crystal; system; method; remark; result
the reaction CH3N(CH2)CH2O* → CH3N(CH2)CH2* + O* on Cu(111); -; r2SCAN+rVV10//rev-vdW-DF2; "the same calculation in rev-vdW-DF2 missed its lab check; no saddle was found on the path"; ΔE_max of the proposed path vs. adsorbed reactant 0.64 eV
reaction Mo((CH3)3CN)2(N(CH3)2)2* → Mo((CH3)3CN)2(N(CH3)2)* + N(CH3)2* on Mo(110) precovered with 1.1 (CH3)3CN per nm²; slab cell with a surface area of 1.75 nm²; optB88-vdW//rev-vdW-DF2; "the same calculation in rev-vdW-DF2 missed its lab check on clean surfaces' barriers; an adsorbed state may be short-lived; the barrier may be far too high, as the top wasn't joined to the reactant; no saddle, as the path falls straight to the products"; ΔE_max of the proposed path vs. adsorbed reactant 0.37 eV
the reaction Al(N(CH3)2)(C2H5)2* → Al(N(CH3)2)(C2H5)* + C2H5* on Al-terminated Al3Ta(110); -; RPBE//rev-vdW-DF2; no saddle was found on the path; "ΔE_max of the proposed path vs. adsorbed reactant 0.04 eV; barrier along the proposed path, relative to the gas-phase reactant -0.51 eV"
dissociation of adsorbed Al(CH3CH(CH2)CH3)2Br into adsorbed Al(CH3CH(CH2)CH3)Br and CH3CH(CH2)CH3 on Al-terminated Al3Ti(110); -; r2SCAN+rVV10//rev-vdW-DF2; "the same calculation in rev-vdW-DF2 missed its lab check; no saddle, as the path falls straight to the products; the top lies below the separated reactants or products"; "ΔE_max of the proposed path vs. adsorbed reactant -0.05 eV; barrier along the proposed path, relative to the gas-phase reactant -1.59 eV"
H2_ads → 2 H_ads on Ru(0001) (C2H5 precoverage = 5.9 nm⁻²); slab cell with a surface area of 1.02 nm²; RPBE//rev-vdW-DF2; "a stray imaginary mode, so a lower structure may lie near; an adsorbed state may be short-lived; getting through the layer probably has a higher barrier; no saddle, as the path falls straight to the products"; ΔE_max of the proposed path vs. adsorbed reactant 0.15 eV
reaction Al(EtCp)Cl* → AlCl* + (EtCp)* on Al-terminated RuAl(100); -; r2SCAN+rVV10//rev-vdW-DF2; "the same calculation in rev-vdW-DF2 missed its lab check; no saddle, and the path may rise further"; ΔE_max of the proposed path vs. adsorbed reactant 0.66 eV
SiH3(a) → SiH2(a) + H(a) on the Ir(111) facet; -; r2SCAN+rVV10//rev-vdW-DF2; "the same calculation in rev-vdW-DF2 missed its lab check; no saddle was found on the path"; ΔE_max of the proposed path vs. adsorbed reactant 0.00 eV
decomposition of surface-bound SiBr to Br* and Si* on Si-terminated NbSi2 (10-12); -; rev-vdW-DF2; "this method missed its lab check; no saddle, as the path falls straight to the products"; ΔE_max of the proposed path vs. adsorbed reactant 0.52 eV
MoO2(ads) → MoO(ads) + O(ads) on tetragonal MoSi2(112) (Si termination, Si precoverage 16.9 nm⁻²); slab cell with a surface area of 1.24 nm²; rev-vdW-DF2; "this method missed its lab check on clean surfaces' barriers; the surface itself rearranges; the layer rearranges into a lower form than its reference; the layer has a lower arrangement that the search missed; the barrier may be far too high, as the path may not begin at the reactant's lowest pose; counts from the reactant's rearranged layer; no saddle was found on the path"; "ΔE_max of the proposed path vs. adsorbed reactant 1.30 eV; proposed-path E_max relative to infinitely separated product adsorbates 1.34 eV"
decomposition of adsorbed Co(CH2CHCH)(CO)3 to adsorbed Co(CO)3 and adsorbed CH2CHCH on Co/Si-terminated CoSi(100); -; rev-vdW-DF2; "this method missed its lab check; no saddle, as the path falls straight to the products; the top lies below the separated reactants or products"; ΔE_max of the proposed path vs. adsorbed reactant -0.09 eV
*Ta(NH)Cl3 → *Ta(HCl)NCl2 on ε-TaN(10-11) (N-terminated); -; r2SCAN+rVV10//rev-vdW-DF2; "the same calculation in rev-vdW-DF2 missed its lab check; no saddle, and the path may rise further"; ΔE_max of the proposed path vs. adsorbed reactant 1.98 eV
transfer of one CH3C(CH2)CH3 ligand from adsorbed Rh(CH3C(CH2)CH3)(PF3)2 onto the Al/Rh-terminated RhAl(110) surface to leave adsorbed Rh(PF3)2; -; rev-vdW-DF2; "this method missed its lab check; a bond is so stretched that an adsorbate may be little more than its pieces; no saddle was found on the path"; ΔE_max of the proposed path vs. adsorbed reactant 0.00 eV